DFT results

| crystal | case | method | remark | result |
|---|---|---|---|---|
| gas-phase reaction Al(CH3)2F → Al(CH2)F + CH4 | - | ωB97M(2)//PBE0-D3(BJ) | the same calculation in ωB97M-V missed its lab check on main-group barriers | one-step enthalpy of activation, 298 K 345.8 kJ mol⁻¹ |
| the gas-phase reaction Ru(C2H5)Cp(CO)2 + cyclo[NHSiH2NHSiH2] → Ru(NHSiH2NHSiH2CH2CH3)Cp(CO)2 | second reactant: a molecular model of a silazane ring of two Si; surface modeled: silicon nitride | ωB97M-V//ωB97X-D3(BJ) | not checked against measurements; a structure keeps a stray imaginary mode | enthalpy barrier at 298 K with respect to the free reactants on the singlet potential energy surface 211.5 kJ mol⁻¹ |
| the gas-phase reaction W(NtBu)2(OtBu)2 → W(NtBu)2(OH)(OtBu) + Me2C=CH2 | - | ωB97M(2)//ωB97M-V | not checked against measurements | Δ‡H at 298 K (one step) 223.8 kJ mol⁻¹ |
| gas-phase silylation Ni(CH2CHCH2)Cp + Si2H6 → Ni(SiH3)Cp + SiH3CH2CHCH2 | - | PW6B95-D3(BJ)//ωB97X-D3(BJ) | not checked against measurements; the saddle lies below the separated products | enthalpy barrier at 298 K with respect to the free reactants on the singlet potential energy surface 52.5 kJ mol⁻¹ |
| gas-phase protolysis RuCp2 + HCOOH → Ru(HCOO)Cp + CpH | - | PW6B95-D3(BJ)//ωB97X-D3(BJ) | the same calculation in ωB97M-V missed its lab check on activation energies; the saddle lies below the separated products | enthalpy barrier at 298 K with respect to the free reactants on the singlet potential energy surface 182.2 kJ mol⁻¹ |
| reaction AlH(CH3)2(g) + SiH3N(CH3)2(g) → AlH(N(CH3)2)(CH3)(g) + SiH3CH3(g) | - | PW6B95-D3(BJ)//ωB97X-D3(BJ) | not checked against measurements | enthalpy barrier at 298 K with respect to the free reactants on the singlet potential energy surface 1.1 kJ mol⁻¹ |
| gas-phase reaction Ir(EtCp)(cod) + H2O → Ir(OH)(cod) + EtCpH | cod: 1,5-cyclooctadiene | CCSD(T)//PBE0-D3(BJ) | not checked against measurements; the saddle lies below the separated products; the barrier from the reactants' complex may be much higher | enthalpy of activation at 298 K (one step, relative to separated reactants) 128.6 kJ mol⁻¹ |
| gas-phase oxidative addition RhCp + CH3CH2I → Rh(C2H5)CpI | - | PW6B95-D3(BJ)//ωB97X-D3(BJ) | the same calculation in ωB97M-V missed its lab check on activation energies; backside and radical paths weren't searched | H(TS) − H(separated reactants) at 298 K on the triplet (S = 1) surface -56.2 kJ mol⁻¹ |
| gas-phase reaction Bi(OMe)3 + NH3 → Bi(NH2)(OMe)2 + MeOH | - | ωB97M-V//PBE0-D3(BJ) | not checked against measurements; the barrier from the reactants' complex may be much higher | enthalpy of activation at 298 K (one step, relative to separated reactants) 36.7 kJ mol⁻¹; one-step Gibbs free energy barrier at 298 K and 1 bar relative to the separated reactants 79 kJ mol⁻¹; one-step Gibbs free energy barrier at 500 K and 1 bar relative to the separated reactants 110 kJ mol⁻¹; one-step Gibbs free energy barrier at 700 K and 1 bar relative to the separated reactants 141 kJ mol⁻¹ |
| gas-phase reaction SiH3(NHiPr) → SiH4 + HN=CMe2 | - | ωB97M(2)//PBE0-D3(BJ) | not checked against measurements | Δ‡H at 298 K (one step) 306.9 kJ mol⁻¹ |
| metathesis reaction SiHCl3 + Si2H6 → SiH2Cl2 + SiH3SiH2Cl in the gas phase | - | PW6B95-D3(BJ)//ωB97X-D3(BJ) | not checked against measurements | enthalpy barrier at 298 K with respect to the free reactants on the singlet potential energy surface 167.1 kJ mol⁻¹ |
| gas-phase reaction WO2Cl2 + H2 → WO2HCl + HCl | - | r²SCAN-D4//PBE0-D3(BJ) | not checked against measurements | enthalpy of activation at 298 K (one step, relative to separated reactants) 141.5 kJ mol⁻¹ |
| gas-phase reaction CH3C(O)OH + cyclo[NHSiH2NHSiH2] → CH3C(O)OSiH2NHSiH2NH2 | second reactant: a molecular model of a silazane ring of two Si; surface modeled: silicon nitride | PBE0-D3(BJ)//ωB97X-D3(BJ) | not checked against measurements; a structure keeps a stray imaginary mode | enthalpy barrier at 298 K with respect to the free reactants on the singlet potential energy surface -35.8 kJ mol⁻¹ |
| gas-phase reaction Zn(OtBu)2 + HF → ZnF(OtBu) + tBuOH | - | PBE0-D3(BJ) | not checked against measurements; the saddle lies below the separated products; the reactants first form a complex; the barrier from the reactants' complex may be much higher | enthalpy of activation at 298 K (one step, relative to separated reactants) -54.7 kJ mol⁻¹; ΔS_act at 298 K, 1 bar (one step, reactants at infinite separation) -146 J/(mol K) |
| gas-phase reaction Ru(CH2CHCH2)2(cod) → RuH(CH2CHCH2)(cod) + CH2CCH2 | cod: 1,5-cyclooctadiene | r²SCAN-D4//ωB97M-V | the same calculation in ωB97M-V missed its lab check on main-group barriers; the saddle lies below the separated products; a bond opens before this saddle, over an unknown barrier | one-step enthalpy of activation, 298 K 132.9 kJ mol⁻¹ |
| gas-phase reaction HfCpCl3 + SiF(OSiH3)3 → HfCl3F + Si(OSiH3)3(cyclo[CHCHCHCHCH]) | second reactant: a molecular model of a fluoride; surface modeled: silica | r²SCAN-D4//ωB97X-D3(BJ) | not checked against measurements | enthalpy barrier at 298 K with respect to the free reactants on the singlet potential energy surface 154.4 kJ mol⁻¹ |
| gas-phase reaction Ga(NHMe)3 → GaH(NHMe)2 + HN=CH2 | - | CCSD(T)//PBE0-D3(BJ) | not checked against measurements | Δ‡H at 298 K (one step) 198.0 kJ mol⁻¹ |
| gas-phase reaction WCl5 + cyclo[NHSiH2NHSiH2] → W(cyclo[NSiH2NHSiH2])Cl4 + HCl | second reactant: a molecular model of a silazane ring of two Si; surface modeled: silicon nitride | PW6B95-D3(BJ)//ωB97X-D3(BJ) | not checked against measurements; a structure keeps a stray imaginary mode; strong spin-orbit coupling is left out | doublet TS enthalpy relative to isolated reactants (T = 298 K) -16.7 kJ mol⁻¹ |
| gas-phase reaction Cd(OtBu)2 → Cd(OH)(OtBu) + Me2C=CH2 | - | r²SCAN-D4//PBE0-D3(BJ) | not checked against measurements | Δ‡H at 298 K (one step) 225.1 kJ mol⁻¹ |
| the gas-phase abstraction SiH4 + O → SiH3 + OH | - | PBE0-D3(BJ)//ωB97X-D3(BJ) | the same calculation in ωB97M-V missed its lab check on activation energies; a structure keeps a stray imaginary mode | H(TS) − H(separated reactants) at 298 K on the triplet (S = 1) surface -13.8 kJ mol⁻¹ |
| gas-phase reaction SiCl3(CH2CH2CH3) + Si(OH)(NH2)3 → Si(NH2)3(OSiCl2(CH2CH2CH3)) + HCl | second reactant: a molecular model of a silanol on nitride; surface modeled: silicon nitride | ωB97M-V//ωB97X-D3(BJ) | not checked against measurements; part of the path wasn't followed, so the barrier may be higher | enthalpy barrier at 298 K with respect to the free reactants on the singlet potential energy surface 35.1 kJ mol⁻¹ |
| protolysis reaction WF6(g) + HN(CH3)2(g) → W(N(CH3)2)F5(g) + HF(g) | - | PW6B95-D3(BJ)//ωB97X-D3(BJ) | the same calculation in ωB97M-V missed its lab check on activation energies | enthalpy barrier at 298 K with respect to the free reactants on the singlet potential energy surface 82.2 kJ mol⁻¹ |
| gas-phase reaction Zn(N(CH3)2)(C2H5) → ZnH(N(CH3)2) + C2H4 | - | r²SCAN-D4//PBE0-D3(BJ) | the same calculation in ωB97M-V missed its lab check on main-group barriers | one-step enthalpy of activation, 298 K 184.6 kJ mol⁻¹ |
| gas-phase reaction W(OiPr)6 → WH(OiPr)5 + Me2CO | - | PBE0-D3(BJ) | not checked against measurements | Δ‡H at 298 K (one step) 213.2 kJ mol⁻¹; one-step entropy change on activation at 298 K and 1 bar 7 J/(mol K) |
| abstraction reaction HfF4 + H → HfF3 + HF in the gas phase | - | ωB97M-V//ωB97X-D3(BJ) | this method missed its lab check on activation energies; the saddle lies below the separated products; strong spin-orbit coupling is left out | doublet TS enthalpy relative to isolated reactants (T = 298 K) 95.3 kJ mol⁻¹ |
| gas-phase reaction Te(OtBu)2 + NH3 → Te(NH2)(OtBu) + tBuOH | - | PBE0-D3(BJ) | not checked against measurements; the barrier from the reactants' complex may be much higher | enthalpy of activation at 298 K (one step, relative to separated reactants) 77.7 kJ mol⁻¹; ΔS_act at 298 K, 1 bar (one step, reactants at infinite separation) -154 J/(mol K) |
| gas-phase reaction VEt4 + NH3 → VEt3(NH2) + C2H6 | - | r²SCAN-D4//PBE0-D3(BJ) | not checked against measurements; the barrier from the reactants' complex may be much higher | enthalpy of activation at 298 K (one step, relative to separated reactants) 58.3 kJ mol⁻¹ |
| the gas-phase reaction MoOCl4 + cyclo[OSiH2OSiH2OSiH2] → MoO(OSiH2OSiH2OSiH2Cl)Cl3 | second reactant: a molecular model of a siloxane ring of three Si; surface modeled: silica | PW6B95-D3(BJ)//ωB97X-D3(BJ) | not checked against measurements | enthalpy barrier at 298 K with respect to the free reactants on the singlet potential energy surface 57.7 kJ mol⁻¹ |
| gas-phase reaction Ru(EtCp)Et(CO)2 + SiH4 → Ru(EtCp)H(CO)2 + SiH3Et | - | PBE0-D3(BJ) | not checked against measurements; oxidative addition wasn't searched | enthalpy of activation at 298 K (one step, relative to separated reactants) 286.4 kJ mol⁻¹; ΔS_act at 298 K, 1 bar (one step, reactants at infinite separation) -155 J/(mol K) |
| gas-phase ligand exchange Pt(MeCp)(CH3)3 + BCl3 → Pt(MeCp)(CH3)2Cl + BCl2CH3 | - | ωB97M-V//ωB97X-D3(BJ) | not checked against measurements; part of the path wasn't followed, so the barrier may be higher | enthalpy barrier at 298 K with respect to the free reactants on the singlet potential energy surface 63.7 kJ mol⁻¹ |
| gas-phase reaction B(tBu)3 → BH(tBu)2 + Me2C=CH2 | - | r²SCAN-D4//PBE0-D3(BJ) | the same calculation in ωB97M-V missed its lab check | Δ‡H at 298 K (one step) 111.7 kJ mol⁻¹ |
| the gas-phase abstraction Ni(tmeda)Cl2 + H → Ni(CH3N(CH3)CH2CHN(CH3)CH3)Cl2 + H2 | tmeda: tetramethylethylenediamine | PW6B95-D3(BJ)//ωB97X-D3(BJ) | the same calculation in ωB97M-V missed its lab check on activation energies; spin-contaminated | doublet TS enthalpy relative to isolated reactants (T = 298 K) 33.6 kJ mol⁻¹ |